Calculated properties

LAK gives Ga2LaYO6 (R32) (remark: doubtful) a hole effective mass (harmonic mean over directions) of 1.681 m_0. mBJ predicts that InGaAl2O6 (P1) (remark: doubtful) has a hole effective mass (harmonic mean over directions) of 6.022 m_0. vdW-DF-C09 gives a two-dimensional (2D) nanosheet of Cu2Bi2Al2S3Cl8 (P6_3/m) (N = 2 layers) a hole effective mass (harmonic mean over directions) of 0.311 m_0. PBEsol gives ScAlO3 (C2/m) (remark: doubtful) a hole effective mass (harmonic mean over directions) of 2.182 m_0. PBE+U predicts that LiCuAl10O16 (P2/m) (remark: doubtful) has a hole effective mass (harmonic mean over directions) of 2.820 m_0. PBEsol gives CsRb7O4 (P-43m) a hole effective mass (harmonic mean over directions) of 2.868 m_0 and an enthalpy of mixing ΔH_mix from the Fm-3m end members Rb2O and Cs2O of 3.980 meV/atom. PBEsol gives ordered Ge0.5Sn0.25Si0.25O2 (Pm) a hole effective mass (harmonic mean over directions) of 1.339 m_0 and an enthalpy of mixing ΔH_mix from the Pmn21 end members GeSiO4 and GeSnO4 of 35.10 meV/atom. PBE gives ordered K0.5Rb0.5MnF3 (Fm-3m) (remark: not the ground state; doubtful) a hole effective mass (harmonic mean over directions) of 1.179 m_0, a polycrystalline shear modulus in the Voigt-Reuss-Hill approximation of 27.24 GPa, an isotropic Young's modulus in the Voigt–Reuss–Hill (VRH) scheme of 70.88 GPa, a Poisson's ratio (Voigt–Reuss–Hill average) of 0.301, a polycrystalline longitudinal elastic wave velocity v_l of 5.085 km/s and a polycrystalline transverse sound velocity of 2.712 km/s. PBEsol predicts that Al3P2As (P3m1) has a hole effective mass (harmonic mean over directions) of 0.307 m_0, a polycrystalline shear modulus in the Voigt-Reuss-Hill approximation of 43.59 GPa, an isotropic Young's modulus in the Voigt–Reuss–Hill (VRH) scheme of 111.0 GPa, a C11 of 148.5 GPa and a C12 of 52.97 GPa. rev-vdW-DF2 predicts that ScGeBiTe4 (R3m) has a hole effective mass (harmonic mean over directions) of 0.244 m_0. PBE+D3(BJ) predicts that Sn4S3Se5 (Pm) has a hole effective mass (harmonic mean over directions) of 0.726 m_0. PBE predicts that Li12Cl9IBr2 (C2/m) has a hole effective mass (harmonic mean over directions) of 0.794 m_0 and an enthalpy of mixing ΔH_mix from the R-3m end members Li4Cl3Br and Li4Cl3I of 1.155 meV/atom. MS2 gives KLaZrTiO6 (I-4) (remark: doubtful) a hole effective mass (harmonic mean over directions) of 1.291 m_0. PBE+D3(BJ) predicts that a two-dimensional (2D) nanosheet of BiSbSeTe2 (P2_1/m) (layer number N = 1) (remark: doubtful) has a hole effective mass (harmonic mean over directions) of 0.803 m_0. PBE predicts that ordered In0.5Al0.5P (P3m1) has a hole effective mass (harmonic mean over directions) of 0.292 m_0. LDA predicts that BeZn2S3 (P3m1) has a hole effective mass (harmonic mean over directions) of 0.419 m_0. PBE gives Ge2HfSi3N8 (Pm) (remark: doubtful) a hole effective mass (harmonic mean over directions) of 1.349 m_0. PBEsol gives ordered YSc0.5Al0.5N2 (I4/mmm) a hole effective mass (harmonic mean over directions) of 0.353 m_0. LDA gives ordered AlAs0.75Sb0.25 (Pmm2) (remark: doubtful) a hole effective mass (harmonic mean over directions) of 0.363 m_0. PBE+rVV10L gives ordered HfSe1.5S0.5 (Cm) a hole effective mass (harmonic mean over directions) of 0.312 m_0. PBEsol+D3(BJ) gives Al3InGa2P3As3 (Cm) a hole effective mass (harmonic mean over directions) of 0.215 m_0. PBE gives Mg2Pt3O8 (R-3m) a hole effective mass (harmonic mean over directions) of 1.905 m_0. PBEsol gives ordered In0.5Ga0.5AlSe3 (R3) (remark: doubtful: the gap is so narrow that the bands may be inverted) a hole effective mass (harmonic mean over directions) of 0.478 m_0. PBEsol gives HfSiC2 (P6_3mc) a hole effective mass (harmonic mean over directions) of 0.387 m_0, a polycrystalline shear modulus in the Voigt-Reuss-Hill approximation of 56.36 GPa, an isotropic Young's modulus in the Voigt–Reuss–Hill (VRH) scheme of 152.6 GPa, a C11 of 291.2 GPa and a C12 of 101.4 GPa. PBE predicts that a two-dimensional (2D) nanosheet of ordered SnSe0.25S0.75 (Pm) (layer number N = 1) has a hole effective mass (harmonic mean over directions) of 0.239 m_0. PBE+D3(BJ) predicts that SnPtS4 (P2/m) has a hole effective mass (harmonic mean over directions) of 0.501 m_0, a polycrystalline shear modulus in the Voigt-Reuss-Hill approximation of 30.32 GPa, an isotropic Young's modulus in the Voigt–Reuss–Hill (VRH) scheme of 74.39 GPa and a Poisson's ratio (Voigt–Reuss–Hill average) of 0.227. PBEsol predicts that Sc2YInAl2N6 (P1) has a hole effective mass (harmonic mean over directions) of 2.071 m_0. r2SCAN+rVV10 predicts that a two-dimensional (2D) nanosheet of 2H-MoTe2 (N = 3 layers) (remark: doubtful: two programs disagree under rev-vdW-DF2) has a hole effective mass (harmonic mean over directions) of 1.839 m_0. r²SCAN gives ordered In0.2Al0.8P0.5Sb0.4As0.1 (Cm) a hole effective mass (harmonic mean over directions) of 0.299 m_0 and an enthalpy of mixing ΔH_mix from the Cm end members In2Al8P5Sb5 and In2Al8P5As5 of 7.325 meV/atom. LDA gives ordered YSc0.5In0.5N2 (I-4m2) a hole effective mass (harmonic mean over directions) of 0.411 m_0. r2SCAN+D3(BJ) gives a two-dimensional (2D) nanosheet of HfPtS2Se2 (Pm) (N = 2 layers) a hole effective mass (harmonic mean over directions) of 0.355 m_0. LDA predicts that MgSiO3 (C2/m) (remark: doubtful) has a hole effective mass (harmonic mean over directions) of 8.117 m_0.